Q: What does transition-state theory on r2SCAN+rVV10 with RPBE's prefactor give for a single Ag adatom at a close-packed step of Ni(100) (remark: this method missed its lab check on barriers)?
A: The step-edge diffusion hop rate per path along the lower side of the step at 25 °C is 1.4e+08 s⁻¹, the step-edge diffusion hop rate per path along the lower side of the step at 100 °C is 9.7e+08 s⁻¹, the step-edge diffusion hop rate per path along the lower side of the step at 250 °C is 8.6e+09 s⁻¹ and the step-edge diffusion hop rate per path along the lower side of the step at 400 °C is 2.9e+10 s⁻¹.

Task: estimate the transition-state theory on RPBE with r2SCAN+rVV10's prefactor result for a single Al adatom at an A step (with a square microfacet), with Ag in every second site of its edge, of Al(111) (remark: the same calculation in r2SCAN+rVV10 missed its lab check on barriers; the adatom is metastable, as it's lower once it enters or rearranges the surface; the added element's arrangement is assumed).
Answer: step-edge diffusion hop rate per path along the lower side of the step at 25 °C 4.4e+06 s⁻¹, step-edge diffusion hop rate per path along the lower side of the step at 100 °C 7.5e+07 s⁻¹, step-edge diffusion hop rate per path along the lower side of the step at 250 °C 1.9e+09 s⁻¹ and step-edge diffusion hop rate per path along the lower side of the step at 400 °C 1.2e+10 s⁻¹

Task: estimate the transition-state theory on RPBE with r2SCAN+rVV10's prefactor result for isolated Ag(ads) at step B (triangular microfacet) of Os(0001) (remark: the same calculation in r2SCAN+rVV10 missed its lab check on barriers).
Answer: step-edge diffusion hop rate per path along the lower side of the step at 25 °C 7.9e+06 s⁻¹, step-edge diffusion hop rate per path along the lower side of the step at 100 °C 9e+07 s⁻¹, step-edge diffusion hop rate per path along the lower side of the step at 250 °C 1.5e+09 s⁻¹ and step-edge diffusion hop rate per path along the lower side of the step at 400 °C 6.8e+09 s⁻¹

Task: estimate the transition-state theory on RPBE with PBEsol's prefactor result for isolated Bi(ads) at step B (triangular microfacet) of Hf(0001) (remark: the same calculation in r2SCAN+rVV10 missed its lab check on barriers; the program warned about an electronic state).
Answer: step-edge diffusion hop rate per path along the lower side of the step at 25 °C 7.6e+07 s⁻¹, step-edge diffusion hop rate per path along the lower side of the step at 100 °C 5.4e+08 s⁻¹, step-edge diffusion hop rate per path along the lower side of the step at 250 °C 5e+09 s⁻¹ and step-edge diffusion hop rate per path along the lower side of the step at 400 °C 1.7e+10 s⁻¹

Task: estimate the transition-state theory on PBEsol with r2SCAN+rVV10's prefactor result for a single Cr adatom at a close-packed step of Cu(100) (remark: the same calculation in r2SCAN+rVV10 missed its lab check on barriers).
Answer: step-edge diffusion hop rate per path along the lower side of the step at 25 °C 5.2e+07 s⁻¹, step-edge diffusion hop rate per path along the lower side of the step at 100 °C 4.7e+08 s⁻¹, step-edge diffusion hop rate per path along the lower side of the step at 250 °C 5.8e+09 s⁻¹ and step-edge diffusion hop rate per path along the lower side of the step at 400 °C 2.3e+10 s⁻¹